DFT results

| Crystal | Space group | Case | Theory | Volume [Å³/atom] |
|---|---|---|---|---|
| tungsten chromium platinum carbide (WCr2PtC) | P4/mmm | -0.5% (001) biaxial strain | SevenNet-l3i5 (machine-learned potential) | 12.5 |
| tin zinc nitride (Sn3ZnN2) | P63/mmc | - | GGA-PBEsol | 16.4 |